compound & space group & method & result & measured \\
\hline
FeV2O6 & P1 & r²SCAN+U & hole effective mass at 13 degrees from the crystallographic c direction 4.2 m_e; hole effective mass at 11 degrees from the direction perpendicular to the bc plane 6.4 m_e; effective hole mass at 9 degrees from the direction perpendicular to the a–c plane 10 m_e & - \\
C17H13NO & P-1, #2 & r²SCAN+rVV10 & m* of holes at 5° from the a-axis 3.7 m_e; m*_h (20° off [011]) 14 m_e & - \\
Mo2Ba4Na2O11 & Amm2, #38 & DFT (r2SCAN) & hole effective mass along c 3.6 m_e; hole effective mass along b 4.3 m_e; m_h* (∥ a) 15 m_e & - \\
BiInPd2Zr2 & I-42d, #122 & DFT (r2SCAN) & hole eff. mass (ab plane) 0.89 m_e; hole effective mass along c 0.96 m_e & - \\
Al2BiTe4 & P4/nnc, #126 & r²SCAN+rVV10 & hole eff. mass (ab plane) 0.44 m_e; hole effective mass along c 1.4 m_e & - \\
C14H12N6O6Zn & P21/c & r²SCAN+rVV10 & m_h* (∥ a) 3.1 m_e; hole effective mass along b 9.8 m_e & - \\
InAgLiF5 & C2/c, #15 & DFT (r2SCAN) & hole effective mass at 17 degrees from the direction perpendicular to the bc plane 9.8 m_e & - \\
HfNaKCl6 & P-31c, #163 & r²SCAN+rVV10 & hole eff. mass (ab plane) 27 m_e; hole effective mass along c 7.4 m_e & - \\
Gd4Si3S12 & P21/c & DFT (r2SCAN) & hole effective mass along b 1.7 m_e; m_h* (∥ a) 3.1 m_e; hole effective mass perpendicular to the ab plane 27 m_e & - \\
VRaN2 & Cmce, #64 & DFT (r2SCAN) & hole effective mass along c 1.6 m_e; m_h* (∥ a) 1.6 m_e; hole effective mass along b 1.9 m_e & - \\
9R-ZnS & R3m & DFT (r2SCAN) & hole eff. mass (ab plane) 0.92 m_e; hole effective mass along c 1.4 m_e & ZnS (hexagonal): hole mass = 1.4 m_e (along c, heavy hole); ZnS (α, P63mc): hole mass = 0.5 m_e (in the basal plane) \\
SnPtSe4 & P2/m, #10 & r²SCAN+rVV10 & hole effective mass at 4 degrees from the crystallographic c direction 0.20 m_e; hole effective mass at 4 degrees from the direction perpendicular to the bc plane 1.1 m_e; hole effective mass along b 1.7 m_e & - \\
CdHgLi2F6 & Cm, #8 & DFT (r2SCAN) & effective mass of holes normal to the (100) plane 2.5 m_e; hole effective mass along c 28 m_e & - \\
N2H8VO8P2 & P4bm, #100 & r²SCAN+U+rVV10 & hole eff. mass (ab plane) 4.0 m_e & - \\
HgPbCs2O4 & C2, #5 & DFT (r2SCAN) & hole effective mass at 10 degrees from the direction perpendicular to the bc plane 3.0 m_e; hole effective mass at 10 degrees from the crystallographic c direction 8.6 m_e; hole effective mass along b 9.4 m_e & - \\
C9H7NO4 & P21 & r²SCAN+rVV10 & m* of holes at 2° from the a-axis 2.7 m_e; hole effective mass at 2° from the normal to the ab plane 48 m_e & - \\
rhodium oxyhydroxide & Pmn21, #31 & DFT (r2SCAN) & hole effective mass along c 1.3 m_e; m_h* (∥ a) 3.7 m_e; hole effective mass along b 5.1 m_e & - \\
SnSr2Se5 & P21212, #18 & r²SCAN+rVV10 & hole effective mass along b 3.4 m_e; hole effective mass along c 5.3 m_e; m_h* (∥ a) 6.5 m_e & - \\
Bi5LaO9 & Cm, #8 & DFT (r2SCAN) & hole effective mass along b 1.2 m_e & - \\
CrMnLiF6 & P-31c, #163 & r²SCAN+U & hole eff. mass (ab plane) 48 m_e; hole effective mass along c 28 m_e & - \\
calcium zirconate & P4mm, #99 & DFT (r2SCAN) & hole eff. mass (ab plane) 2.6 m_e; hole effective mass along c 1.0 m_e & - \\
AmCaLi6O6 & P-31c, #163 & DFT (r2SCAN) & hole eff. mass (ab plane) 11 m_e; hole effective mass along c 1.1 m_e & - \\
Zr3HfSe8 & R-3m, #166 & r²SCAN+rVV10 & hole eff. mass (ab plane) 0.29 m_e; hole effective mass along c 1.4 m_e & - \\
ZnSnAsP & Cc & DFT (r2SCAN) & hole effective mass at 14 degrees from the crystallographic c direction 0.17 m_e; hole effective mass along b 0.52 m_e; hole effective mass at 14 degrees from the direction perpendicular to the bc plane 0.98 m_e & - \\
Mo2PaAcO8 & I-4, #82 & r²SCAN+U & hole eff. mass (ab plane) 5.3 m_e; hole effective mass along c 5.8 m_e & - \\
MgMo2O10P2 & P1, #1 & r²SCAN+U & [011] hole mass 0.70 m_e; m*_h (26° off [1−11]) 38 m_e & - \\
C26H10F2N4S2 & P-1, #2 & r²SCAN+rVV10 & m*_h (22° off [01−1]) 1.5 m_e; m*_h (13° off [011]) 4.3 m_e & - \\
Bi2O6Se & Ccce, #68 & DFT (r2SCAN) & m_h* (∥ a) 1.6 m_e; hole effective mass along c 2.5 m_e; hole effective mass along b 2.8 m_e & - \\
Al2TeSeCl2 & Cm, #8 & r²SCAN+rVV10 & hole effective mass along b 0.21 m_e; hole effective mass along c 4.8 m_e & - \\
NbKB2O6 & Pmn21, #31 & DFT (r2SCAN) & hole effective mass along b 1.8 m_e; hole effective mass along c 2.3 m_e; m_h* (∥ a) 3.5 m_e & - \\
BeCuAsO4 & I-4, #82 & DFT (r2SCAN) & hole eff. mass (ab plane) 6.5 m_e; hole effective mass along c 13 m_e & - \\
CrCuBaS3 & Cmcm, #63 & DFT (r2SCAN) & m_h* (∥ a) 0.42 m_e; hole effective mass along c 1.9 m_e; hole effective mass along b 5.1 m_e & - \\